DFT results

When the band of the antisymmetric Si-O stretch of O bonded to C and Si (mixed with the O-C stretch of CH3 bonded to O; one mode per cell) at the reacting site after the step O-H* + SiPh(OMe)3 → O-SiPh(OMe)2* + MeOH on α-cristobalite SiO2(101) slab bearing 4.9 single silanols (≡Si-OH) per square nanometer of surface (lateral cell size 1.6 nm²) is calculated with DFT (PBEsol) (remark: such values missed their lab check in r2SCAN+rVV10; another conformer than in r2SCAN+rVV10; the product may have lower forms), the vibrational frequency in the harmonic approximation is 782 cm⁻¹.